Task: estimate the r2SCAN+D4 result for TeSbBr (P3m1).
Answer: V/N 33.5 Å³ per atom

Q: What does DFT-HSE06 give for Ga3N2As (#156) (biaxial ε∥ = +1%, (10-10) plane)?
A: The V/N is 14.9 Å³ per atom.

Q: What does DFT-PBEsol give for RaN2 (#15) (remark: without LO-TO splitting)?
A: The ω_max(Γ) is 1586 1/cm.

Q: What does DFT-PBEsol give for Al5N2AsSb2 (#8)?
A: The lowest zone-center optical phonon frequency (negative if imaginary) is 61.11 1/cm.

Task: estimate the r2SCAN+SOC result for Mg2Rh (C2/c).
Answer: V/N 16.4 Å³ per atom

Task: estimate the DFT-HSE06 result for Lu2Sn2O7 (#12).
Answer: calculated minimum direct energy gap 4.504 eV, directionally averaged hole effective mass (harmonic mean) 1.921 m_0, isotropic shear modulus μ (Hill approximation) 41.63 GPa, Young's modulus (Voigt–Reuss–Hill average) 112.4 GPa, Poisson's ratio νH in the Hill approximation 0.350 and speed of sound (longitudinal, polycrystalline) 5.160 km/s

Q: What does TM give for Cd3STeSe (Cm)?
A: The V/N is 29.2 Å³ per atom.

Task: estimate the DFT-PBEsol result for AgTeF6 (#225) (biaxial ε∥ = +1.6%, (111) plane).
Answer: density of states N(E) averaged over approximately EF ± 0.2 eV 0.164 states/eV per atom, strain energy 0.731 meV/atom and mean in-plane stress σ∥ (positive = tensile) 0.384 GPa